Computed values

The neutral silicon vacancy in ordered LiGaSi<sub>0.5</sub>Ge<sub>0.5</sub> (P-4m2, tetragonal) (24-atom cell) was studied in PBEsol, where its density of states within about 0.4 eV of the Fermi level equals 0.151 states/eV per atom.

A neutral Cd vacancy (site 1 of 4) in Cd4SSe3 (Cm) (32-atom cell) was studied in RPBE, where its calculated widest gap near the Fermi level equals 1.058 eV and its calculated gap between filled and empty levels equals 0.000 eV.

Within PBE, PtSi<sub>2</sub>Ti(100) (Pmn2<sub>1</sub>, orthorhombic) (8.0 Å film) (remark: doubtful: it includes the strain energy of another functional's geometry) is found to have a surface energy of 1.0 J/m2.

4H-Ag(0001) (4.7 Å film) was studied in WC (remark: doubtful: the k-mesh, or the interpolation on it, may be too coarse), where its density of states within about 0.2 eV of the Fermi level equals 0.302 states/eV per atom.

Within r2SCAN, a bromine-for-sulfur substitution (next to 3 V) in S<sub>4</sub>VW (P-6m2, hexagonal) (6.25% Br) is found to have a density of states within about 0.4 eV of the Fermi level of 0.185 states/eV per atom, a spin polarisation near the Fermi level of -34.57 %, a net spin moment of the cell of 2.498 μB and a largest spin moment on one atom of 0.855 μB.

In experiments on bulk CdS (zincblende, F-43m), the band gap is 2.53 eV (300 K, direct). Within HSE06, the (110) surface of zinc-blende CdS (F-43m) (10.3 Å film) is found to have a calculated smallest direct gap of 2.632 eV.

Within r2SCAN, Ta3CN2 (Cm) is found to have a volume of 11 Å³/atom.

Within PBE+D3(BJ), AlAs<sub>2</sub>In<sub>2</sub>P(010) (Cm, monoclinic) (8.3 Å film) (remark: doubtful: it includes the strain energy of another functional's geometry) is found to have a surface energy of 0.8 J/m2.